compound & space group & functional & directionally averaged hole effective mass (harmonic mean) [m0] \\
\hline
CsRbLiInH6 & P3m1 & r2SCAN+SOC & 0.875 \\
Ga5 In1 Sb7 Sc1 & R3m & DFT (r2SCAN) & 0.170 \\